{"formula": "Pb2ZrTiO6", "sg": "Cm", "xc": "mBJ", "hole mass (harmonic mean over directions) [m_e]": 0.671}